Simulation summary

Q: What does DFT-PBEsol give for epsilon-iron monosilicide (P2₁3)?
A: The cell volume per atom is 10.7 Å³/atom.

Task: estimate the PET-MAD-S 1.6 (machine-learned potential) result for Ge₅Si₉ (R3m).
Answer: stiffness matrix element C44 44.20 GPa, VRH Poisson's ratio 0.244, Vickers hardness (empirical model) 7.513 GPa, polycrystalline longitudinal sound velocity 6.502 km s⁻¹, transverse wave speed c_T in a polycrystalline solid 3.785 km s⁻¹ and elastic Debye temperature θ_D 452.9 K

Q: What does DFT (LDA) give for ordered Mg₀.₃₇₅Cd₀.₆₂₅Te (Amm2) (Amm2 ordering, 38% unlike pairs)?
A: The cell volume per atom is 33.3 Å³/atom.

Task: estimate the SevenNet-0 (machine-learned potential) result for Sn3Si2GeSe12 (P1) (remark: without LO-TO splitting).
Answer: maximum zone-center phonon frequency (no LO-TO splitting) 387 1/cm

Q: What does DFT (LDA) give for Au₃Cu₃Sb₂ (Pmm2)?
A: The ρ is 12.57 g/cm3, the average nearest-neighbor distance ⟨d_NN⟩ is 2.613 angstrom, the cell parameter a is 4.045 angstrom, the lattice constant c is 6.037 angstrom and the first-shell ⟨d⟩ at the Au site is 2.886 angstrom.

Task: estimate the DFT (r2SCAN) result for cubic BaTiO3 (Pm-3m) (-1.5% biaxial strain in the (001) plane) (remark: doubtful).
Answer: harmonic mean of the directional hole effective masses 1.121 mₑ

Q: What does rigid-ion Morse (force field) give for Ge3SiO8 (P2) (+4.5% shear strain between [001] and [010])?
A: The strain energy per atom is 4.967 meV/atom and the shear stress is 3.837 GPa.

Q: What does SevenNet-0 (machine-learned potential) give for perovskite cesium cadmium fluoride ((001) plane strained biaxially by +2%)?
A: The strain energy per atom is 4.576 meV/atom and the mean biaxial stress (tension positive) is 1.849 GPa.